Calculated properties

r2SCAN predicts that Si at the Σ13 (510) symmetric tilt grain boundary about [001] in bcc Mo (site of lowest segregation energy, one solute atom per 0.76 nm²) has a smallest Si-Mo spacing around the Si solute of 2.47 Å, a Bader charge on the Si solute atom of -0.72 e and a V$_{Voronoi}$ of the Si solute of 12.6 Å³.
binary-encounter-Bethe (BEB) theory on Hartree-Fock orbitals with an ωB97M-V threshold gives gaseous RuCl(NH2) (name: amidochlororuthenium) (remark: not checked against measurements; its ionization threshold is unsure; Hartree-Fock's electronic state may differ from DFT's) a maximum of the total ionization cross section σ$_{ion}$(E) for electron collisions of 10.8 Å² and an electron energy at the peak of the ionisation cross section of 74 eV.
r2SCAN predicts that interstitial H in amorphous InGaZnO4 (charge -1, as a hydroxyl whose O is bonded to Ga at 2.15 Å, In at 2.30 Å, In at 2.40 Å, with the next O 2.18 Å from H) (remark: a learned potential made the glass; this method's wavenumbers just missed their lab check) has an O-H stretching mode frequency (harmonic) of 3625 cm⁻¹, an O–H bond distance of 0.973 Å and a net Bader charge of H of 0.58 e.
LAK on r²SCAN geometries gives an O atom (bonded to 2 In and 1 Zn; 3.72 Å from the defect) at interstitial H (charge +1; as a hydroxyl; nearest metals Zn at 2.4 Å, In at 2.5 Å, In at 2.6 Å, In at 2.7 Å and In at 2.7 Å) in amorphous InGaZnO_x (In/Ga/Zn molar ratio 4/1/1) (remark: such values missed their lab check; a learned potential made the glass) a NQCC C_Q for ¹⁷O of 4.04 MHz.
scalar-relativistic LDA gives a single gas-phase pair of neutral Zr and Cd atoms (lowest state found, impact parameter b = 0, vs. E$_{cm}$) (remark: not checked against measurements) a distance of closest approach at 1000 eV of 0.690 Å and a distance of closest approach at 3000 eV of 0.4869 Å.
transition-state theory on rev-vdW-DF2//r²SCAN+rVV10 predicts that MoOF4 adsorbed on a full inhibitor layer of aniline (bound by aniline → C6H6N* + ½ H2; 4.5 per nm²), less one molecule per cell, on TiN (100), bare (in-plane cell area 1.78 nm², pressure of the gas 10 Pa) (remark: not checked against measurements; with estimated vibrations) has a log10 θ$_{eq}$ of the intact molecule at 400 °C, neglecting reactions of 0.0.
r2SCAN gives Ti at the fcc Rh Σ5 (210)[001] symmetric tilt GB (site of lowest segregation energy, one solute atom per 0.81 nm²) a smallest Ti-Rh spacing around the Ti solute of 2.55 Å, a Bader charge on the Ti solute atom of 1.55 e and a V$_{Voronoi}$ of the Ti solute of 13.7 Å³.
ωB97M-V//ωB97X-D3(BJ) gives the gas-phase dissociation BeMe2⁺ → BeMe + CH3⁺ (remark: not checked against measurements) a reaction energy for dissociation at 0 K of 3.90 eV.
r2SCAN predicts that Ru migration by the vacancy mechanism in V2N (P-31m) (on V's site, paired with a vacancy of V) (remark: this method missed its lab check; a lower path may be missing) has an activation energy of diffusion at a fixed vacancy concentration of 2.20 eV.
scalar-relativistic r²SCAN predicts that a single gas-phase pair of neutral Xe and Lu atoms (lowest state found, impact parameter b = 0, vs. E$_{cm}$) (remark: not checked against measurements) has a distance of closest approach at 1 eV of 2.656 Å, a distance of closest approach at 3 eV of 2.319 Å, a distance of closest approach at 10 eV of 1.951 Å, a distance of closest approach at 30 eV of 1.624 Å, a distance of closest approach at 100 eV of 1.282 Å and a distance of closest approach at 300 eV of 1.000 Å.
HISS predicts that a regular Si-O bond near the interface of SiO2 on GaN(1-100) (1.3 Å into the amorphous SiO2 from interface 1, total charge 0, reaction: Si-O + H2 → Si-H + H-O) (remark: one path at one site in one model; not checked against measurements) has an E$_{TS}$ − E$_{IS}$ of 3.12 eV, an energy of the transition state relative to the final state of 1.55 eV and an energy change of the reaction (products minus reactants) of 1.57 eV.
r2SCAN predicts that an O atom (bonded to 1 In and 3 Ga at 1.88 to 2.13 Å) in indium gallium oxide (amorphous, 1 In per 5 Ga) (melt-quench model no. 1, without defects) (remark: such values missed their lab check; a learned potential made the glass) has a NQCC C_Q for ¹⁷O of -1.39 MHz and an EFG asymmetry parameter η of 0.85.
r²SCAN+rVV10 predicts that Pca2_1 HfO$_{2}$ with 12.5 cat.% Al filling consecutive cation layers one by one along the a axis and compensating V_O on 3.12% of O sites (zero stress, Hf$_{28}$Al$_{4}$O$_{62}$ supercell, single domain, axis 1 ∥ long axis, axis 3 ∥ P (fluorite reference)) (remark: not checked against measurements) has a d$_{33}$,f of a substrate-clamped film along the c axis of -5.93 pm/V.
RPBE//r²SCAN+rVV10 predicts that the etch step (*Ge)2(*GeF)SiF + HF(g) → (*Ge)2SiF2 + *GeHF (HF breaking the Si-Ge dimer bond; Ge in place of three of the site's Si neighbours) on (2×1)-reconstructed Si(100) carrying one F on every dimer atom (1.18 nm² slab cell) (remark: not checked against measurements) has an adsorption energy before reaction (negative if bound) of -0.04 eV and a reaction energy relative to the separated reactants of -0.85 eV.
HSE06 gives Na in an interstitial position in sinoite (Si$_{2}$N$_{2}$O) (lowest-energy state along the hop path) (remark: not checked against measurements) a defect relaxation volume in charge state +1 at E$_{F}$ = E$_{VBM}$ of 0.0 Å³ and a trace of the relaxation volume tensor for q = +1, E$_{F}$ at the CBM of 9.3 Å³.
TASK on r²SCAN+rVV10 geometries predicts that 2H-phase MoSe$_{2}$ (P63/mmc) with 12.5% substitution of Ta for Mo (dopant density 2.0×10²¹ cm⁻³) (bulk layered host at its undoped r2SCAN+rVV10 lattice constants, regularly spaced neutral dopants, without spin-orbit effects) (remark: the same calculation in HSE06 missed its lab check; the sampled k-points may miss some valleys) has a hole optical effective mass of 0.979 m_0 and a bare plasma energy of 1.69 eV.
PBE0-D3(BJ)//ωB97X-D3(BJ) gives the H-loss channel forming RuH(CO)⁻ in DEA to gaseous RuH$_{2}$(CO) (remark: not checked against measurements; a ground state's spin is unsure) a thermochemical threshold at 0 K of 1.91 eV.
ωB97X-D3(BJ) gives gaseous MoEtCl4⁺ (triplet, rearranged, cation of: tetrachloro(ethyl)molybdenum) a Mo Hirshfeld charge of 0.69 e, a least positive Hirshfeld partial charge among the chlorine atoms of -0.06 e, a most positive chlorine Hirshfeld atomic charge of 0.15 e, a spin population (Hirshfeld) of the molybdenum atom of 1.54, a lowest Hirshfeld spin population (N$_{α}$ − N$_{β}$) on one Cl atom of 0.06 and a maximum Hirshfeld atomic spin population for Cl of 0.13.
LDA gives B-doped wurtzite GaN with B on 16.7% of cation sites ((0001) film, +1% biaxial strain, one Ga$_{40}$B$_{8}$N$_{48}$ SQS, single-domain) (remark: the same calculation in r2SCAN+rVV10 missed its lab check; linear only in small strains; functionals disagree widely) an effective d$_{33}$ of a film clamped by its substrate, along the film normal of 1.21 pm/V.
HSE06 predicts that N vacancy close to the GaN(0001)/Al$_{2}$O$_{3}$ interface (0.9 Å inside GaN from its N-polar (000$\bar{1}$) interface with Al$_{2}$O$_{3}$ (interface 2), bonded to 1 Al and 3 Ga) (remark: one site in one model; one charge is only metastable; this method missed its lab check) has a vertical charge transition level above the GaN VBM (charge -1 → 0) of 3.18 eV, a Franck-Condon shift in the final state of the -1 → 0 charge transition of 0.68 eV and a ΔQ = (Σ m$_{i}$ ΔR_i²)^½ between charge states 0 and -1 of 2.9 amu^½ Å.
PBEsol on r²SCAN+rVV10 geometries predicts that a vacuum-separated ZrO$_{2}$ (001) slab containing 8 cation planes and constructed from the tetragonal structure (space group P42/nmc) ((a, b, c) = (3.6, 3.6, 5.2) Å for indexing, 2:1 F-for-O exchange on both faces, 2 O replaced per face per 26 Å² cell) (remark: not checked against measurements; the film left that phase as it relaxed, and what it became depends on the search) has an excess energy normalised to surface area, averaged over both sides, taking the crystal and free HF and H$_{2}$O at 0 K as zero of -1.167 J m-2, a ΔE vs. bulk m-phase (P21/c) and free HF and H$_{2}$O at 0 K of -156.7 meV per cation, a formation energy of the F-substituted slab from the clean slab and HF with loss of H$_{2}$O, per O replaced by 2 F (negative if favourable) of -2.034 eV and an absolute difference in E$_{vac}$ between the top and bottom surfaces of 0.01 eV.
r²SCAN+rVV10 gives the reaction Si-N + HCl → Si-Cl + H-N of one molecule with one Si-N bond in Si$_{3}$N$_{4}$ in the amorphous state (at the product geometry, for one 1.68 Å bond chosen as representative, which had 4 N around the attacked Si and 3 Si around the leaving N, at 126° and 137° to the bond) (remark: a learned potential made the glass; other bonds change too; the molecule splits at another bond first; the attacked bond doesn't fully break) a leaving-group distance d(Si–N_lg) at the attacked Si of 1.82 Å, a r(Si_attacked–Cl_molecule) of 2.55 Å, a distance of the transferred hydrogen atom from the molecule's chlorine atom of 2.31 Å and an interatomic distance between the departing N and the migrating H of 1.04 Å.
ωB97M-V/SMD//B3LYP-D4 gives the aqueous cleavage of the Si-C bond of Si(OH)2F-CH3 (a cluster model of a low-k organosilicate) by OH⁻ (3 further explicit waters, etchant at 1 mol/L, associative path) (remark: this method missed its lab check) a largest free energy barrier at 25 °C measured from the reactants or any preceding minimum of 135.3 kJ/mol, a log10 k (Eyring, per bond, k in s⁻¹, 25 °C, 1 M etchant) of -10.9 and a decimal logarithm of the second-order Eyring rate coefficient per bond in dm³ mol⁻¹ s⁻¹ at 25 °C and infinite dilution of -8.5.
optB88-vdW//rev-vdW-DF2 gives CoH(PF3)3 adsorbed on Co/Si-terminated CoSi(100) (remark: the same calculation in rev-vdW-DF2 missed its lab check) a formation energy (reference phases: Co(s), HF(g), PH$_{3}$(g), H$_{2}$(g)) of -8.19 eV.
r2SCAN predicts that O trapped at a vacancy in Ag (Fm-3m) (O next to 4 Ag) has a shortest O-Ag interatomic distance of 2.31 Å and an off-center displacement of O from the vacancy at the nearest ideal Ag site of 1.05 Å.
r²SCAN+rVV10 gives the band of the O-H stretch of hydrogen-bonded OH bonded to Si (one mode per cell) at the reacting site before the step O-H* + O-MoCl4* → (O)2MoCl3* + HCl (earlier: MoCl5 binds at O-H and loses Cl as HCl) on amorphous SiO2 with 4.1 OH per nm² (1.5 nm² cell) (remark: such values missed their lab check in r2SCAN+rVV10; one small patch, and a learned potential made the glass) a harmonic vibrational wavenumber ν̃ of 3691 cm⁻¹ and a harmonic band position after H → D exchange of 2691 cm⁻¹.
r²SCAN-D4//ωB97X-D3(BJ) predicts that the gas-phase dissociative electron attachment e⁻ + SO2 → SO + O⁻ (remark: not checked against measurements) has a thermochemical threshold at 0 K of 3.93 eV.
B3LYP-D4/C-PCM with no outer waters gives aqueous [In(C2H3N3)(OH)(H2O)4]²⁺ (octahedral, singlet, ligand bound by 1 ring N, protonated at ring N; ligand, in any protonation state: 1,2,3-triazole) an indium–ring nitrogen bond length of 2.242 Å, an In–O distance to the hydroxido ligand of 2.048 Å and a r(In–O$_{water}$) of 2.258 Å.
RPBE on rescaled r²SCAN geometries gives a freestanding (111) thin film (t = 0.54 nm) of RhSi (P2$_{1}$3, No. 198) ([10$\bar{1}$] transport at 300 K, 8 atomic planes, top and bottom surfaces differ, upper one terminated by Rh and cut 0.81 Å above the nearest underlying Si plane) (remark: not checked against measurements) a ballistic electrical conductance per unit width with a rigid -0.2 eV shift of the Fermi level of 1.74 G₀/nm, a ballistic electrical conductance per unit width with a rigid -0.1 eV shift of the Fermi level of 2.29 G₀/nm, a ballistic electrical conductance per unit width with a rigid +0.1 eV shift of the Fermi level of 2.27 G₀/nm and a ballistic electrical conductance per unit width with a rigid +0.2 eV shift of the Fermi level of 1.77 G₀/nm.
r²SCAN-D4//ωB97X-D3(BJ) gives the gas-phase dissociative electron attachment e⁻ + Hf(MeCp)Me → Hf(MeCp) + CH3⁻ (remark: not checked against measurements) a thermochemical threshold at 0 K of 3.11 eV.
r2SCAN predicts that an In atom (bonded to 6 O; 3.77 Å from the defect) at an O vacancy (charge 0; the missing O was bonded to 4 In; nearest metals In at 2.0 Å, In at 2.1 Å, In at 2.3 Å, In at 2.4 Å and In at 3.5 Å) in indium zinc oxide (amorphous, 5 In per 1 Zn) (remark: not checked against measurements; a learned potential made the glass; it may ionize in a larger cell; with the core hole its sign may differ) has a ΔE$_{B}$(In 1s, initial state) with respect to the pristine-film In average of 0.20 eV and an initial-state In 1s core-level binding energy shift relative to the same atom in the defect-free structure of -0.16 eV.
r2SCAN predicts that a C dopant on an O site neighboring a Si dopant on a Hf site in ferroelectric orthorhombic HfO$_{2}$ (global-minimum configuration found for each charge state) (remark: not checked against measurements) has a defect relaxation volume in charge state +1 at E$_{F}$ = E$_{VBM}$ of -1.0 Å³ and a trace of the relaxation volume tensor for q = +1, E$_{F}$ at the CBM of 0.7 Å³.